Ba2HoB2O6Cl (P21/m)
functional: r2SCAN
isochoric specific heat at 298 K: 0.363 J/(g K)

black dioptase (CuSiO3) (R-3)
functional: r2SCAN
isochoric specific heat at 298 K: 0.588 J/(g K)

Li2WO6Te (P21/c)
functional: r2SCAN
isochoric specific heat at 298 K: 0.441 J/(g K)

MnLiSb (P4/nmm)
functional: r2SCAN
isochoric specific heat at 298 K: 0.379 J/(g K)